Na2HfF6 (Immm)
functional: r²SCAN+SOC
remark: doubtful
hole mass (harmonic mean over directions): 4.033 m_e

SiS2 (I4/mcm), in the SiSe2 lattice
functional: PBEsol+D3(BJ)+SOC
hole mass (harmonic mean over directions): 2.332 m_e

ZnBiAsO5 (P-1)
functional: DFT-PBEsol
remark: doubtful
hole mass (harmonic mean over directions): 2.390 m_e

UCdO4 (R-3m), +3% (0001) biaxial strain
functional: DFT-PBEsol
hole mass (harmonic mean over directions): 1.675 m_e
energy relative to the unstrained cell: 13.08 meV/atom
mean in-plane stress, positive in tension: 5.264 GPa

Sc3IrO6 (R-3)
functional: DFT-r2SCAN
remark: doubtful
hole mass (harmonic mean over directions): 2.349 m_e

AgGa2PSe2 (I-4m2)
functional: DFT-r2SCAN
hole mass (harmonic mean over directions): 0.253 m_e

C2H6N4Se2 (P2_1/c), at 1.5 gigapascals
functional: DFT (LDA)
hole mass (harmonic mean over directions): 1.209 m_e

Cd5OTe4 (I-4m2), at 1 GPa
functional: DFT-r2SCAN
hole mass (harmonic mean over directions): 0.715 m_e

CaZnSSe (R3m)
functional: DFT (LDA)
hole mass (harmonic mean over directions): 0.490 m_e

BiTeF (P3m1)
functional: mBJ
hole mass (harmonic mean over directions): 0.537 m_e
median energy of the optical transitions: 3.977 eV

PbCdSe2 (P6_3mc), -4.5% [11-20] uniaxial strain
functional: DFT (LDA)
hole mass (harmonic mean over directions): 0.248 m_e
energy relative to the unstrained cell: 5.280 meV/atom
uniaxial stress, positive in tension: -1.410 GPa

BeZn2Se2Te (P3m1), +2.25% biaxial strain in the (10-10) plane, other dimensions held
functional: DFT-PBEsol
hole mass (harmonic mean over directions): 0.282 m_e
energy relative to the unstrained cell: 9.765 meV/atom
mean in-plane stress, positive in tension: 3.089 GPa